First-principles data

Within HSE06 hybrid DFT, Co1 Ta8 [I4/mmm] (remark: doubtful: it includes the strain energy of another functional's geometry) is found to have a ΔHf of 0.04 eV per atom.